Calculated properties

Compound; Method; Shortest C-Mo distance (adsorbate C, surface Mo) [Å]; Shortest H-Mo distance (adsorbate H, surface Mo) [Å]; Longest carbon-carbon bond length in the adsorbate [Å]; Maximum C-H bond length within the adsorbate [Å]
CH2CHC adsorbed on Mo(321); rev-vdW-DF2; 2.14; 2.10; 1.45; 1.14